Computed values

CrS2 [R3m, #160], atomically thin sheet, 2 layers by rVV10 → ionization energy 5.7 eV
BiAl2BO6 [C2] by SevenNet-0 (machine-learned potential) (remark: doubtful: the cell and its end members may not have kept one structure) → energy of mixing from BiB3O6 and BiAl3O6 in the C2 structure 26.85 meV/atom
YCu6Ge2 [P4/mmm, #123], neutral H interstitial defect, 36-atom cell, from the pure elements by PET-MAD-S 1.6 (machine-learned potential) → formation energy 0.3 eV
CsRbMgCdSb2 [Pmm2, #25] by PBEsol → computed band gap 0.2 eV